When a Hf_{Nb} center in Nb₂Mo₂C₃ (space group C2/m, monoclinic) (site fraction 1/8) is calculated with PET-MAD-S 1.6 (machine-learned potential), the substitution energy is -0.82 eV.